Simulation summary

[DD-r²SCAN] alpha-quartz SiO2 (space group P3221, trigonal), defect pair of aluminum on the silicon site and hydrogen at an interstitial site, total magnetic moment 0 μB for q = 0 and 1 μB for q = -1 (remark: one charge is never the lowest (negative U)): transition level above valence band (0/-1) = 8.93 eV, transition level below conduction band (0/-1) = 1.65 eV
[DD-PBE0 on r²SCAN geometries] Ge interstitial in amorphous SiBCN with an H content of 8%, average of the lowest-energy sites of the cells (remark: not checked against measurements; the glass is a bond-switching model; the guest binds to a flaw of the glass in some cells; charge or spin leaves the guest in some cells; this method may prefer other sites; a charge between them is left out, as it didn't stay on the guest): transition level above valence band (+4/+2) = 0.17 eV
[G₀W₀@r²SCAN + r²SCAN relaxation energies] ZrSiO4 (space group I41/amd, tetragonal), cobalt at an interstitial site (remark: a lower state may be missing; less sure for a partly filled d or f shell; the carriers may be the host's own; a charge may not be stable; the host's gap may be too narrow; not converged with the cell's size; not checked against measurements): transition level above valence band (-1/-3) = 6.68 eV
[DD-PBE0 on r²SCAN geometries] an extra W atom in hydrogenated amorphous silicon carbonitride (SiCN:H) with 21% H, mean over cells' lowest sites (remark: not checked against measurements; the glass is a bond-switching model; the guest binds to a flaw of the glass in some cells; inside a band): transition level above valence band (+4/+3) = -0.11 eV
[HSE06] trigonal Te (space group P3121), interstitial Ti (remark: an unsure finite-size correction; a lower state may be missing; spin-orbit coupling matters here, and is left out; less sure for a partly filled d or f shell; a charge may not be stable; this method missed its lab check): transition level above valence band (+3/+2) = 0.00 eV, transition level below conduction band (+3/+2) = 0.61 eV, transition level below conduction band (+2/+1) = 0.34 eV
[r2SCAN] Si, defect pair of a boron substitutional and chromium at an interstitial site, total magnetic moment 4 μB for q = +1 and 5 μB for q = 0 (remark: one charge would lose its carrier to a band; this method missed its lab check): transition level above valence band (+1/0) = -0.04 eV, transition level below conduction band (+1/0) = 0.81 eV
[HSE06 (relaxed in HSE06)] oxygen interstitial (O_i) in amorphous In-Ga oxide with In:Ga = 1:5, where at net charge 0 the defect is a peroxide dumbbell, its two O ends bound to Ga at 1.97/2.01 Å and 1.92/2.02 Å respectively (remark: a learned potential made the glass; not checked against measurements, and a related check on crystals missed; one site in one model; includes a lasting rearrangement of the glass): transition level above valence band (0/-2) = 1.60 eV
[dielectric-dependent range-separated hybrid r²SCAN] Co_Mo–V_Te complex in free-standing monolayer 2H-MoTe2 (remark: such values missed their lab check): transition level above valence band (0/-1) = 1.12 eV, transition level below conduction band (0/-1) = 0.78 eV, transition level relative to the vacuum level (0/-1) = -4.27 eV, transition level above valence band (-1/-2) = 1.60 eV, transition level below conduction band (-1/-2) = 0.30 eV, transition level relative to the vacuum level (-1/-2) = -3.80 eV
[r²SCAN+rVV10 with HSE06 band edges + a hydrogenic model with r²SCAN's band mass] alpha-Bi2Se3, titanium on the bismuth site (remark: spin-orbit coupling matters here, and is left out; less sure for a partly filled d or f shell; this method missed its lab check): transition level above valence band (+1/0) = 0.81 eV, transition level below conduction band (+1/0) = 0.00 eV
[HSE06] interstitial O in amorphous In-Ga-Zn oxide (In:Ga:Zn = 1:2:1), at a site where it rests at charge 0 as a peroxide ion, with O bonded to In at 2.11 Å, In at 2.21 Å, and O bonded to Zn at 2.03 Å, Zn at 2.21 Å, In at 2.25 Å (remark: a learned potential made the glass; not checked against measurements, and a related check on crystals missed; one site in one model): transition level above valence band (0/-2) = 2.00 eV
[HSE06] MgZn3Se4 (space group P-43m, cubic), zirconium on the magnesium site, alloy with an ordered atomic arrangement (remark: less sure for a partly filled d or f shell; the host's gap may be too narrow): transition level above valence band (+2/+1) = 1.48 eV, transition level below conduction band (+2/+1) = 1.16 eV, transition level above valence band (+1/0) = 2.42 eV, transition level below conduction band (+1/0) = 0.22 eV
[HSE06] monoclinic HfO2 (space group P21/c, monoclinic), defect pair of calcium on the hafnium site and an oxygen-site vacancy, on O bonded to 3 Hf at 2.08 Å on average, magnetization 1 μB per cell at charge -1 and 0 μB per cell at charge -2, not the lowest-energy form at charge -2: transition level above valence band (-1/-2) = 4.99 eV, transition level below conduction band (-1/-2) = 0.73 eV
[HSE06] 4H-SiC, defect pair of nitrogen at an interstitial site and nitrogen at an interstitial site, lowest-energy structure taken separately for each charge (remark: not checked against measurements): transition level above valence band (0/-2) = 2.77 eV, pressure coefficient of the transition level's height above the valence band (0/-2) = 2 meV/GPa, pressure coefficient of the transition level's depth below the conduction band (0/-2) = 0 meV/GPa
[DD-RSH-CAM] t-ZrO2, calcium on the zirconium site: transition level above valence band (0/-2) = 2.29 eV
[HISS] MgO (space group Fm-3m), B on Mg's site, net spin 1 μB at charge 0 and 0 μB at charge -1 (remark: this method missed its lab check): transition level above valence band (0/-1) = 7.02 eV, transition level below conduction band (0/-1) = 0.79 eV
[DD-RSH-CAM] Zn4SeS3 (space group P-43m, cubic), silver on the zinc site, alloy with an ordered atomic arrangement (remark: a charge may not be stable; less sure for a partly filled d or f shell; a lower state may be missing; this method missed its lab check): transition level above valence band (+1/0) = 0.17 eV, transition level below conduction band (+1/0) = 3.54 eV, transition level above valence band (0/-1) = 0.95 eV, transition level below conduction band (0/-1) = 2.76 eV
[DD-r²SCAN] alpha-Al2O3 (space group R-3c), C on O's site next to C on O's site, in its lowest form at each charge (remark: not checked against measurements): transition level above valence band (+2/+1) = 4.61 eV, pressure coefficient of the transition level's height above the valence band (+2/+1) = -8 meV/GPa, pressure coefficient of the transition level's depth below the conduction band (+2/+1) = 58 meV/GPa
[r²SCAN+rVV10 on r²SCAN geometries] an extra Ru atom in amorphous GeO2, mean over cells' lowest sites (remark: not checked against measurements; a learned potential made the glass): transition level above valence band (+3/+2) = 0.72 eV, transition level above valence band (+2/+1) = 1.58 eV, transition level above valence band (+1/0) = 2.49 eV, transition level above valence band (0/-1) = 3.19 eV
[r2SCAN] cubic Y2O3 (space group Ia-3, cubic), fluorine on the oxygen site, total spin moment of 1 μB in the 0 charge state and 0 μB in the -1 charge state, with a metastable structure in the 0 charge state (remark: it has rearranged away from the named sites; this method missed its lab check): transition level above valence band (0/-1) = 3.95 eV, transition level below conduction band (0/-1) = 0.72 eV
[HSE06] Dy2O3 (space group Ia-3, cubic), cerium on the dysprosium site, at the 8a Wyckoff position with 6 O nearest neighbours, average distance 2.28 Å (remark: less sure for a partly filled d or f shell; a charge may not be stable; the host's gap may be too narrow; not checked against measurements): transition level above valence band (0/-1) = 5.38 eV, transition level below conduction band (0/-1) = 0.08 eV
[DD-RSH-CAM] ZnTe (space group F-43m), Mo on Zn's site (remark: spin-orbit coupling matters here, and is left out; less sure for a partly filled d or f shell; a charge may not be stable): transition level above valence band (+2/+1) = 0.29 eV, transition level below conduction band (+2/+1) = 2.52 eV, transition level above valence band (-1/-2) = 2.65 eV, transition level below conduction band (-1/-2) = 0.15 eV
[DD-RSH-CAM] cubic Sc2O3 (space group Ia-3), Pt on Sc's site, on the 24d site with 6 O neighbours at a mean 2.12 Å (remark: spin-orbit coupling matters here, and is left out; less sure for a partly filled d or f shell; the carriers may be the host's own; a charge may not be stable; the host's gap may be too wide): transition level above valence band (+3/+2) = 0.82 eV, transition level below conduction band (+3/+2) = 6.46 eV
[r²SCAN+rVV10] Ti on Mo's site in free-standing monolayer MoSSe (Janus 2H) (remark: such values missed their lab check): transition level above valence band (-1/-2) = 1.62 eV, transition level below conduction band (-1/-2) = 0.05 eV, transition level relative to the vacuum level (-1/-2) = -4.26 eV
[HSE06] interstitial O in amorphous In-Ga oxide (In:Ga = 1:1), at a site where it rests at charge 0 as a peroxide ion, with O bonded to Ga at 1.90 Å, In at 2.18 Å, In at 2.53 Å, and O bonded to In at 2.13 Å, In at 2.43 Å (remark: a learned potential made the glass; not checked against measurements, and a related check on crystals missed; one site in one model): transition level above valence band (0/-2) = 1.42 eV
[DD-RSH-CAM] ferroelectric LiTaO3 (space group R3c, rhombohedral), platinum at an interstitial site (remark: a lower state may be missing; spin-orbit coupling matters here, and is left out; less sure for a partly filled d or f shell; a charge may not be stable; this method missed its lab check): transition level above valence band (0/-1) = 5.70 eV, transition level below conduction band (0/-1) = 0.84 eV, transition level above valence band (-1/-2) = 5.90 eV, transition level below conduction band (-1/-2) = 0.64 eV
[dielectric-dependent range-separated hybrid r²SCAN] Sb_S in free-standing monolayer 1T-ZrS2 (remark: such values missed their lab check): transition level above valence band (0/-1) = 1.77 eV, transition level below conduction band (0/-1) = 1.09 eV, transition level relative to the vacuum level (0/-1) = -5.74 eV
[DD-r²SCAN] diamond-cubic Ge (space group Fd-3m), P on Ge's site next to P on Ge's site, net spin 0 μB at charge +2 and 1 μB at charge +1 (remark: the pair isn't bound at some charges): transition level above valence band (+2/+1) = 0.10 eV, transition level below conduction band (+2/+1) = 0.60 eV
[DD-r²SCAN] beta-Si3N4 (space group P63/m), interstitial H next to interstitial H, net spin 0 μB at charge +2 and 1 μB at charge +1 (remark: one charge is never the lowest (negative U); the pair isn't bound at some charges): transition level above valence band (+2/+1) = 4.39 eV, transition level below conduction band (+2/+1) = 2.56 eV
[r²SCAN+rVV10 with HSE06 band edges + a hydrogenic model with r²SCAN's band mass] galena (PbS), arsenic on the lead site (remark: spin-orbit coupling matters here, and is left out; this method missed its lab check): transition level above valence band (+1/0) = 0.80 eV, transition level below conduction band (+1/0) = 0.00 eV
[r2SCAN] extra W atom in amorphous SiOₓ with x = 1.5, average of the lowest-energy sites of the cells (remark: not checked against measurements; the glass is a bond-switching model; inside a band): transition level above valence band (+2/+1) = -0.01 eV
[DD-RSH-CAM] InAl3P4 (space group P-43m, cubic), rhenium on the indium site, alloy with an ordered atomic arrangement (remark: spin-orbit coupling matters here, and is left out; less sure for a partly filled d or f shell): transition level above valence band (+2/+1) = 0.38 eV, transition level below conduction band (+2/+1) = 2.16 eV, transition level above valence band (+1/0) = 0.94 eV, transition level below conduction band (+1/0) = 1.61 eV, transition level above valence band (0/-1) = 2.24 eV, transition level below conduction band (0/-1) = 0.30 eV
[DD-RSH-CAM] HfZrO4 (space group P21, monoclinic), silver at an interstitial site, alloy with an ordered atomic arrangement (remark: a lower state may be missing; the carriers may be the host's own; less sure for a partly filled d or f shell; this method missed its lab check): transition level above valence band (+3/+2) = 1.26 eV, transition level below conduction band (+3/+2) = 5.47 eV, transition level above valence band (+2/+1) = 1.85 eV, transition level below conduction band (+2/+1) = 4.87 eV, transition level above valence band (+1/-1) = 5.08 eV, transition level below conduction band (+1/-1) = 1.64 eV